Calculated properties

monoclinic Ca2Mn3O8 [C2/m] | DFT-r2SCAN | energy of a vacancy of O in a face: 2.13 eV
monoclinic RbGdW2O8 [C2/c] | r2SCAN+U | energy of a vacancy of O in a face: 4.71 eV
orthorhombic Gd4Mo4O11 [Pbam] | r2SCAN+U | energy of a vacancy of O in a face: 4.79 eV
CaV4O9 [P4/n], element: O, face: (1 0 0) | r2SCAN+U | energy of a vacancy of O in a face: 3.38 eV
monoclinic In2V2O7 [C2/m] | DFT-r2SCAN | energy of a vacancy of O in a face: 3.20 eV
tetragonal Sr8HfTi7O24 [I4mm] | DFT-r2SCAN | energy of a vacancy of O in a face: 5.60 eV
monoclinic SrV8O18 [P2/c] | r2SCAN+U | energy of a vacancy of O in a face: 3.20 eV
Sr4Cu2O7 [P21/c] | DFT-r2SCAN | energy of a vacancy of O in a face: 1.41 eV
olivine LiInGeO4 | DFT-r2SCAN | energy of a vacancy of O in a face: 3.09 eV
CeTeO5 [C2/c] | DFT-r2SCAN | energy of a vacancy of O in a face: 0.77 eV
rhombohedral Y3VO6 [R-3], element: O, face: (1 1 3) | r2SCAN+U | energy of a vacancy of O in a face: 5.15 eV
Ca2ZnGe2O7 [P-421m] | DFT-r2SCAN | energy of a vacancy of O in a face: 2.83 eV
triclinic LiCrMo2O8 [P-1] | r2SCAN+U | energy of a vacancy of O in a face: 3.73 eV
monoclinic Mn2Sn3O8 [C2/m], element: O, face: (0 1 0), u: Mn 4 | r2SCAN+U with 4 eV on Mn | energy of a vacancy of O in a face: 0.00 eV
trigonal DySnSbO6 [P312] | DFT-r2SCAN | energy of a vacancy of O in a face: 1.53 eV
Ca2Nb3O8 [C2/m] | DFT-r2SCAN | energy of a vacancy of O in a face: 5.93 eV
vanadium(IV) oxide(M1) | r2SCAN+U | energy of a vacancy of O in a face: 3.15 eV
monoclinic HgCdO2 [C2/m] | DFT-r2SCAN | energy of a vacancy of O in a face: 1.66 eV
tetragonal K2NiO2 [I4/mmm] | r2SCAN+U | energy of a vacancy of O in a face: 4.49 eV
trigonal BaBi2O6 [P-31m] | DFT-r2SCAN | energy of a vacancy of O in a face: -0.53 eV
tetragonal SrV4O9 [P4/n] | r2SCAN+U | energy of a vacancy of O in a face: 5.01 eV
cubic Sc3MoO6 [Ia-3], element: O, face: (1 1 0) | r2SCAN+U | energy of a vacancy of O in a face: 5.18 eV
ZnMnFe4O8 [F-43m] | r2SCAN+U | energy of a vacancy of O in a face: 3.07 eV
monoclinic nickel(II) pyrovanadate (Ni2V2O7) [P2_1/c], element: O, face: (1 0 -1) | r2SCAN+U | energy of a vacancy of O in a face: 3.61 eV
orthorhombic Y3TaO7 [C222_1] | DFT-r2SCAN | energy of a vacancy of O in a face: 5.62 eV
triclinic ScMoO4 [P-1], element: O | DFT-r2SCAN | energy of a vacancy of O in a face: 3.68 eV
ilmenite-type nickel titanium oxide | r2SCAN+U | energy of a vacancy of O in a face: 4.93 eV
monoclinic NbVO4 [P2_1/c] | r2SCAN+U | energy of a vacancy of O in a face: 4.31 eV
CaV4O8 [C2/m] | r2SCAN+U | energy of a vacancy of O in a face: 3.91 eV
monoclinic CaMnSi2O6 [C2/c] | r2SCAN+U | energy of a vacancy of O in a face: 5.46 eV
α-manganese(II) molybdate, element: O, face: (0 0 1) | r2SCAN+U | energy of a vacancy of O in a face: 3.61 eV
rosiaite-type manganese(II) antimonate | r2SCAN+U | energy of a vacancy of O in a face: 3.13 eV